With GGA-PBE, we obtain for Hf2O13Y2Zr3 (P1) a net magnetization of 0.00 μB/atom.

With r²SCAN, we obtain for LaCu2Pd4O8 (I4/mmm) a volumetric mass density of 6.19 g/cm3, an energy above the convex hull of competing phases of 71 meV atom⁻¹, an E_coh of 4.52 eV per atom and an electronic DOS g(EF) of 0.56 per eV per atom.